Simulation summary

vacancy-ordered double perovskite Cs2SnCl6 [Fm-3m], +2.4% uniaxial strain along [001]
functional: DFT (LDA)
remark: doubtful
hole mass (harmonic mean over directions): 1.294 m_e

ordered Si0.5Ge0.5 [Pmm2, orthorhombic], (001) in-plane biaxial strain of -1.5%
functional: DFT-PBE
remark: doubtful: the gap is so narrow that the bands may be inverted
hole mass (harmonic mean over directions): 0.138 m_e

InGaO3 (indium gallium oxide) [R3c, rhombohedral], ε_[0001] = +4.5%, uniaxial
functional: DFT-PBEsol
remark: doubtful
hole mass (harmonic mean over directions): 1.388 m_e

ordered Hf0.25Ti0.75S2 [P-4m2, tetragonal]
functional: LAK
hole mass (harmonic mean over directions): 0.352 m_e